Simulation summary

underdense amorphous InGaZnO4 of density 4.75 g/cm³, Zn atom (bonded to 4 O; 3.40 Å from the defect) at interstitial H (charge +1; as a hydroxyl; nearest metals Ga at 2.4 Å, In at 2.6 Å, Zn at 2.8 Å, Ga at 3.2 Å and Zn at 3.3 Å) | DFT-r2SCAN (remark: not checked against measurements; a learned potential made the glass; without the cell's charged background, about 0.2 eV higher per unit of positive charge; with the core hole its sign may differ) | initial-state Zn 1s core-level shift (CLS) from the mean Zn binding energy in the defect-free film -0.31 eV | Zn 1s binding energy shift in the initial-state approximation, relative to the same atom without the defect 0.07 eV